{"compound": "Pd5O8", "space_group": "#216", "method": "r2SCAN", "highest zone-center phonon frequency of the computed cell [cm^-1]": 569.5, "Poisson's ratio (Voigt–Reuss–Hill average)": 0.395, "longitudinal sound velocity vl (polycrystalline) [km s⁻¹]": 5.085, "S-wave velocity of the polycrystalline material [km s⁻¹]": 2.123, "Debye temperature from elastic constants [K]": 306.1}
{"compound": "Cs3Ag2Cl3IBr", "space_group": "#119", "method": "PET-OMat-S (machine-learned potential)", "highest zone-center phonon frequency of the computed cell [cm^-1]": 214.9}
{"compound": "Cd4Zn3HgSe4Te4", "space_group": "#8", "method": "MACE-MPA-0+D3(BJ) (machine-learned potential)", "highest zone-center phonon frequency of the computed cell [cm^-1]": 210.8, "ΔE_mix vs. R3m CdZnSeTe and R3m CdHgSeTe [meV atom⁻¹]": -1.866}
{"compound": "Ti4CoNi3", "space_group": "#38", "method": "EAM (force field)", "highest zone-center phonon frequency of the computed cell [cm^-1]": 328.1}
{"compound": "Pb4Cd3TeS2Se4", "space_group": "#8", "method": "SevenNet-l3i5 (machine-learned potential)", "highest zone-center phonon frequency of the computed cell [cm^-1]": 202.1}
{"compound": "Cs6Ag3AuI2", "space_group": "C2", "method": "SevenNet-l3i5 (machine-learned potential)", "highest zone-center phonon frequency of the computed cell [cm^-1]": 64.16, "ΔE_mix vs. C2/c Cs3Au2I and C2/c Cs3Ag2I [meV atom⁻¹]": -0.084}
{"compound": "Pb6SeS5", "space_group": "P-62m", "method": "MACE-MPA-0 (machine-learned potential)", "highest zone-center phonon frequency of the computed cell [cm^-1]": 208.1}
{"compound": "Sn3Ge5S2Se4Te2", "space_group": "#107", "method": "PET-OMat-S (machine-learned potential)", "highest zone-center phonon frequency of the computed cell [cm^-1]": 257.5}
{"compound": "Pd3TeSe3", "space_group": "#8", "method": "SevenNet-0 (machine-learned potential)", "highest zone-center phonon frequency of the computed cell [cm^-1]": 164.2, "ΔE_mix vs. C2/m Pd3Te4 and C2/m Pd3Se4 [meV atom⁻¹]": -8.343}
{"compound": "KRbTiBrCl5", "space_group": "Imm2", "method": "PET-OMat-S (machine-learned potential)", "highest zone-center phonon frequency of the computed cell [cm^-1]": 319.8}
{"compound": "Cs2VF2Br4", "space_group": "#139", "method": "MACE-MPA-0+D3(BJ) (machine-learned potential)", "remark": "doubtful: it relaxed to a cell whose proportions differ from the given one's by over 8%", "highest zone-center phonon frequency of the computed cell [cm^-1]": 610.5}
{"compound": "Sr3CaZr4O12", "space_group": "P-42m", "method": "MACE-MPA-0+D3(BJ) (machine-learned potential)", "highest zone-center phonon frequency of the computed cell [cm^-1]": 786.8}
{"compound": "GeGa2Te4", "space_group": "#82", "method": "PBEsol", "highest zone-center phonon frequency of the computed cell [cm^-1]": 203.6}
{"compound": "Cd2SeS", "space_group": "P-4m2", "method": "PBEsol", "highest zone-center phonon frequency of the computed cell [cm^-1]": 270.7, "ΔE_mix vs. F-43m CdS and F-43m CdSe [meV atom⁻¹]": 5.753}
{"compound": "NaAu3Co4O8", "space_group": "Imm2", "method": "PET-OMAD-S (machine-learned potential)", "highest zone-center phonon frequency of the computed cell [cm^-1]": 649.6}
{"compound": "ZrTaSi2C4", "space_group": "#1", "method": "SevenNet-l3i5 (machine-learned potential)", "highest zone-center phonon frequency of the computed cell [cm^-1]": 821.3, "ΔE_mix vs. Cm TaSiC2 and Cm ZrSiC2 [meV atom⁻¹]": -20.08}
{"compound": "InGaS2", "space_group": "#140", "method": "MACE-MPA-0 (machine-learned potential)", "highest zone-center phonon frequency of the computed cell [cm^-1]": 348.6}
{"compound": "Co8Fe5RuNi2", "space_group": "#42", "method": "SevenNet-l3i5 (machine-learned potential)", "highest zone-center phonon frequency of the computed cell [cm^-1]": 311.0, "ΔE_mix vs. P-4m2 Co4Fe3Ni and P-4m2 Co4Ru3Ni [meV atom⁻¹]": 11.75}
{"compound": "NaLiCO3", "space_group": "#194", "method": "SevenNet-l3i5+D3(BJ) (machine-learned potential)", "highest zone-center phonon frequency of the computed cell [cm^-1]": 1453}
{"compound": "KHfBr3", "space_group": "#194", "method": "MACE-MPA-0 (machine-learned potential)", "highest zone-center phonon frequency of the computed cell [cm^-1]": 167.0}
{"compound": "PbGeN6Br2", "space_group": "Pm", "method": "r2SCAN", "highest zone-center phonon frequency of the computed cell [cm^-1]": 2211}
{"compound": "Mg2SSe", "space_group": "#31", "method": "PET-OMat-S (machine-learned potential)", "highest zone-center phonon frequency of the computed cell [cm^-1]": 330.4}
{"compound": "Ti4VMo", "space_group": "#38", "method": "PET-OMat-S (machine-learned potential)", "highest zone-center phonon frequency of the computed cell [cm^-1]": 237.2}
{"compound": "Ti5Cu2Ni", "space_group": "I4/mmm", "method": "HSE06", "highest zone-center phonon frequency of the computed cell [cm^-1]": 251.6}
{"compound": "CsTl3Cd2Ti2O8", "space_group": "#81", "method": "MACE-MPA-0 (machine-learned potential)", "highest zone-center phonon frequency of the computed cell [cm^-1]": 704.3}
{"compound": "Sn4Cd2Te3S3", "space_group": "#38", "method": "PET-OMat-S (machine-learned potential)", "highest zone-center phonon frequency of the computed cell [cm^-1]": 210.4}
{"compound": "Cs4La4Bi4SeS", "space_group": "Cmmm", "method": "PET-OMat-S (machine-learned potential)", "highest zone-center phonon frequency of the computed cell [cm^-1]": 289.9, "ΔE_mix vs. I4/mmm Cs2La2Bi2S and I4/mmm Cs2La2Bi2Se [meV atom⁻¹]": -0.692}
{"compound": "ScAg3AsPO8", "space_group": "#8", "method": "SevenNet-l3i5 (machine-learned potential)", "highest zone-center phonon frequency of the computed cell [cm^-1]": 1026}
{"compound": "BiSb2Au3F18", "space_group": "#71", "method": "PET-MAD-S 1.6 (machine-learned potential)", "highest zone-center phonon frequency of the computed cell [cm^-1]": 658.0}
{"compound": "LaYSi2O7", "space_group": "#5", "method": "BEEF-vdW", "highest zone-center phonon frequency of the computed cell [cm^-1]": 969.9}
{"compound": "Zn3Cd2S3Se2", "space_group": "#71", "method": "MACE-MPA-0 (machine-learned potential)", "highest zone-center phonon frequency of the computed cell [cm^-1]": 259.0}
{"compound": "Ta6InSn", "space_group": "Pm-3", "method": "SevenNet-0 (machine-learned potential)", "highest zone-center phonon frequency of the computed cell [cm^-1]": 150.6}